First-principles data

Ti4O5 [P4/n], double counting: following, bands: r2scan, kelvin: 600, wavelength: 5000 / r2SCAN+DMFT at 600 K with no U on the anions, paramagnetic, from the conductivity under 0.5 eV / effective plasma frequency ω_p from the DMFT optical spectral weight below 0.5 eV: 3.60 eV
La3Fe [Pnma], double counting: fixed, bands: r2scan, kelvin: 600, wavelength: 5000 / r2SCAN+DMFT at 600 K with a fixed double counting, paramagnetic, from the conductivity under 0.5 eV / effective plasma frequency ω_p from the DMFT optical spectral weight below 0.5 eV: 3.58 eV
Mn3Fe2SiC [Cmcm] / r2SCAN+DMFT at 600 K with a fixed double counting, paramagnetic, from the conductivity under 0.5 eV / effective plasma frequency ω_p from the DMFT optical spectral weight below 0.5 eV: 3.71 eV
MnOs [P-6m2], j: 1.2, double counting: fixed, bands: r2scan, kelvin: 600, wavelength: 5000 / r2SCAN+DMFT at 600 K with J = 1.2 eV and a fixed double counting, paramagnetic, from the conductivity under 0.5 eV / effective plasma frequency ω_p from the DMFT optical spectral weight below 0.5 eV: 5.60 eV
TbMnSi [P4/nmm] / r2SCAN+DMFT at 600 K with a fixed double counting, paramagnetic, from the conductivity under 0.5 eV / effective plasma frequency ω_p from the DMFT optical spectral weight below 0.5 eV: 3.35 eV
MgNi4O6 [Cmcm] / r2SCAN+DMFT at 600 K with no U on the anions, paramagnetic, from the conductivity under 0.5 eV / effective plasma frequency ω_p from the DMFT optical spectral weight below 0.5 eV: 2.43 eV
Mn3Co4Si [I4/mmm] / r2SCAN+DMFT at 600 K with a fixed double counting, paramagnetic, from the conductivity under 0.5 eV / effective plasma frequency ω_p from the DMFT optical spectral weight below 0.5 eV: 3.61 eV
perovskite MnVO3 [Pnma] / r2SCAN+DMFT at 600 K with no U on the anions, paramagnetic, from the conductivity under 0.5 eV (remark: as a metal, which may be false) / effective plasma frequency ω_p from the DMFT optical spectral weight below 0.5 eV: 2.25 eV
filled skutterudite SrFe4Sb12 / r2SCAN+DMFT at 600 K with no U on the anions and a fixed double counting, paramagnetic, from the conductivity under 0.5 eV / effective plasma frequency ω_p from the DMFT optical spectral weight below 0.5 eV: 2.16 eV
Heusler Ru2CrGe, double counting: fixed, kelvin: 600, wavelength: 633 / r2SCAN+DMFT at 600 K with a fixed double counting, paramagnetic, from the conductivity under 0.5 eV / effective plasma frequency ω_p from the DMFT optical spectral weight below 0.5 eV: 1.20 eV
In2V2O7 [C2/m], double counting: fixed, bands: r2scan, kelvin: 600, wavelength: 633 / r2SCAN+DMFT at 600 K with no U on the anions and a fixed double counting, paramagnetic, from the conductivity under 0.5 eV (remark: as a metal, which may be false) / effective plasma frequency ω_p from the DMFT optical spectral weight below 0.5 eV: 1.51 eV
cesium ruthenate [Pnma], double counting: following, bands: r2scan, kelvin: 1000, wavelength: 633 / r2SCAN+DMFT at 1000 K with a U on the anions, paramagnetic, from the conductivity under 0.5 eV (remark: as a metal, which may be false) / effective plasma frequency ω_p from the DMFT optical spectral weight below 0.5 eV: 0.24 eV
WCo3 [P-6m2] / r2SCAN+DMFT at 600 K with a fixed double counting, paramagnetic, from the conductivity under 0.5 eV / effective plasma frequency ω_p from the DMFT optical spectral weight below 0.5 eV: 5.39 eV
Mn2CoB2 [Cmmm], j: 1.2, double counting: fixed, bands: r2scan, kelvin: 600, wavelength: 5000 / r2SCAN+DMFT at 600 K with J = 1.2 eV and a fixed double counting, paramagnetic, from the conductivity under 0.5 eV / effective plasma frequency ω_p from the DMFT optical spectral weight below 0.5 eV: 3.69 eV
Tb2Co2In [Cmmm] / r2SCAN+DMFT at 600 K with a fixed double counting, paramagnetic, from the conductivity under 0.5 eV / effective plasma frequency ω_p from the DMFT optical spectral weight below 0.5 eV: 4.17 eV
La2Mn3FeSi4 [P-4m2], j: 0.55, double counting: fixed, bands: r2scan, kelvin: 600, wavelength: 5000 / r2SCAN+DMFT at 600 K with J = 0.55 eV and a fixed double counting, paramagnetic, from the conductivity under 0.5 eV / effective plasma frequency ω_p from the DMFT optical spectral weight below 0.5 eV: 3.36 eV